Ca₃Mg₃N₄ in C2
functional: DFT-PBEsol
calculated band gap: 0.75 eV

BaRh₂GeAs in Fmm2
functional: mBEEF
calculated band gap: 0.00 eV